formula	case	theory	HOMO energy [eV]	LUMO energy (may be a diffuse state) [eV]	implicit solvation energy [kJ mol⁻¹]	magnitude of the dipole moment with the center of mass as origin [D]
aqueous [Hf(C5H7O2)2(H2O)4]²⁺	square antiprismatic, singlet, ligand bound by 4 carbonyl O; ligand, in any protonation state: acetylacetonate	ωB97M-V/SMD//B3LYP-D4 with no outer waters	-9.294	0.119	-744.9	8.99
aqueous [WO2(C9H6NO)(OH)2]⁻	distorted octahedral, singlet, ligand bound by 1 phenolic O and 1 ring N; ligand, in any protonation state: 8-hydroxyquinolinate	ωB97M-V/SMD//B3LYP-D4 with no outer waters	-7.933	0.120	-294.0	15.27